DFT results

Formula; Space group; Functional; Remark; Result
CuAlHfTiO6; #146; MACE-MPA-0 (machine-learned potential); -; "elastic constant C44 56.53 GPa; highest zone-centre vibration of the computed cell 676.4 cm⁻¹; energy of mixing from CuAlTi2O6 and CuAlHf2O6 in the R3 structure 14.26 meV/atom; Poisson's ratio (Hill average) 0.332; longitudinal speed of sound in a polycrystal 6.325 km/s; transverse speed of sound in a polycrystal 3.173 km/s"
AsP3; #166; DFT (LDA); doubtful: differences from other cells or methods may come from unequal k-meshes, smearings or other settings; elastic constant C44 80.19 GPa
Ga4P2AsSb; #160; MACE-MPA-0 (machine-learned potential); -; elastic constant C44 30.96 GPa
In2CS; #156; DFT-PBEsol; doubtful; "elastic constant C44 19.78 GPa; Poisson's ratio (Hill average) 0.314; longitudinal speed of sound in a polycrystal 4.568 km/s; transverse speed of sound in a polycrystal 2.377 km/s; elastic Debye temperature 289.0 K"
InGaSe2; #164; PET-OMat-S+D3(BJ) (machine-learned potential); -; elastic constant C44 8.63 GPa
CoCu; #187; PET-OMat-S (machine-learned potential); -; elastic constant C44 48.78 GPa
Zr3Cu3PdSi2; #189; SevenNet-l3i5 (machine-learned potential); -; "elastic constant C44 76.93 GPa; highest zone-centre vibration of the computed cell 299.6 cm⁻¹; energy of mixing from Zr3Cu4Si2 and Zr3Pd4Si2 in the P31m structure -3.382 meV/atom"
GaAlO3; #167; DFT-PBEsol; -; elastic constant C44 91.14 GPa
In4AlP4Sb; #82; MACE-MPA-0 (machine-learned potential); -; elastic constant C44 39.57 GPa
WRe2O9; #123; PET-OMat-S (machine-learned potential); -; "elastic constant C44 71.84 GPa; Poisson's ratio (Hill average) 0.267"
CeNiAs; P63/mmc; DFT-PBEsol; -; "elastic constant C44 59.25 GPa; largest spin moment on one atom 0.587 μB; Poisson's ratio (Hill average) 0.298; longitudinal speed of sound in a polycrystal 4.786 km/s; transverse speed of sound in a polycrystal 2.565 km/s; elastic Debye temperature 322.4 K"
ThGeTe; I4/mmm; DFT-PBEsol; -; "elastic constant C44 53.78 GPa; Poisson's ratio (Hill average) 0.264"